Simulation summary

We ran r2SCAN meta-GGA on Ni substituting for Pt (site 1 of 7) in Ru5Pt7 in Cm (1 in 21) and found that its cell parameter a is 11.63 Å, its cell length b is 3.835 Å, its lattice constant c is 8.669 Å, its ⟨d⟩ from the doped site to its 12 NNs is 2.729 Å and its change in average atomic volume is -0.764 %.

We ran GGA-PBEsol on the (10-10) surface of TiFeP in P-62m (10.2 Å film) and found that its mean nearest-neighbor separation is 2.337 Å, its film thickness (nucleus to nucleus) is 9.140 Å and its shortest nearest-neighbor distance is 2.233 Å.